## Zr3ScAg4 (I4mm)
PBEsol results
bulk modulus B_0: 112 GPa

## C5NbSi3Ta (P3m1, No. 156)
HSE06 results
bulk modulus B_0: 215 GPa

## Ca4GeS5 (I4)
PET-OMAD-S (machine-learned potential) results
bulk modulus B_0: 57 GPa

## SrTiPt2Ga (I-4m2)
PET-MAD-S 1.6 (machine-learned potential) results
bulk modulus B_0: 101 GPa

## AlCu2Mo (P2/m, No. 10)
PBEsol results
bulk modulus B_0: 169 GPa

## CsF6GaZn (P312, No. 149)
PBEsol results
bulk modulus B_0: 37 GPa

## SSc2Se2 (C2/m, No. 12)
PET-MAD-S 1.6 (machine-learned potential) results
bulk modulus B_0: 52 GPa

## AgF4Y (P4/mmm, No. 123)
PBEsol results
bulk modulus B_0: 88 GPa

## PtAu2In (P4/mmm)
PBEsol results
bulk modulus B_0: 172 GPa

## Hf2V2W3 (R-3m, No. 166)
PBEsol results
bulk modulus B_0: 209 GPa

## Al2C2Nb (R-3m, No. 166)
PET-OMAD-S (machine-learned potential) results
bulk modulus B_0: 157 GPa

## GaMg2 (P-62m, No. 189)
PBEsol results
bulk modulus B_0: 48 GPa